Simulation summary

CdHg2Zn2Se5 in R3m, #160 by r2SCAN+D3(BJ) (remark: doubtful: the gap is so narrow that the bands may be inverted) => harmonic average of the effective mass of holes over crystal directions 0.097 m_0
C3H3BrN2O3 in P21/m, #11, -0.5% biaxial strain in the (100) plane by rVV10 => total energy per atom referenced to zero strain 0.070 meV/atom, mean in-plane stress σ∥ (positive = tensile) -0.189 GPa
AsOF in Pnma, #62 by r2SCAN+D3(BJ) => enthalpy of formation -1.7 eV atom⁻¹
HfBi in P213, #198 by PET-OMAD-S (machine-learned potential) => enthalpy of formation -0.3 eV atom⁻¹
Lu3Ru2Pt in P4/mmm, #123 by WC (remark: doubtful: it includes the strain energy of another functional's geometry) => enthalpy of formation -0.7 eV atom⁻¹
BaIrPtO6 in P312, #149, +0.5% biaxial strain in the (0001) plane by r2SCAN+rVV10 => total magnetic moment per atom 0.3 μB per atom
Ti3TaC3 in Cmcm, #63 by MACE-MPA-0 (machine-learned potential) => bulk modulus 254 GPa
Cu2AlBS4 in C2, #5 by vdW-DF-cx => lowest photon energy hν with α ≥ 10 μm⁻¹ 2.908 eV, reflectivity at 589 nm 26.38 %, optical constant n at 589 nm 3.111, imaginary refractive index (589 nm) 0.013, optical constant n at 193 nm 2.964, imaginary refractive index (193 nm) 1.547